Computed values

## Pt3In2Al in P6/mmm
DFT-r2SCAN results
atomic volume: 20 Å³ per atom

## InZrTe$_{2}$ in R$\bar{3}$m
DFT-r2SCAN results
atomic volume: 30 Å³ per atom

## KAgRe$_{2}$O$_{8}$ in I$\bar{4}$
r2SCAN+rVV10 results
atomic volume: 15 Å³ per atom

## ScVPt$_{6}$ in Fm$\bar{3}$m
DFT-r2SCAN results
atomic volume: 15 Å³ per atom

## MgMn$_{2}$Bi$_{2}$ in P$\bar{3}$m1
r2SCAN+rVV10 results
atomic volume: 26 Å³ per atom

## Na$_{3}$H(CN$_{2}$) in P6$_{3}$/mmc
DFT-HSE06 results
atomic volume: 14 Å³ per atom

## NaCu$_{4}$P$_{2}$ in R$\bar{3}$m
DFT-r2SCAN results
atomic volume: 15 Å³ per atom

## Ba$_{3}$H$_{2}$TeI$_{2}$ in I4mm
DFT-r2SCAN results
atomic volume: 35 Å³ per atom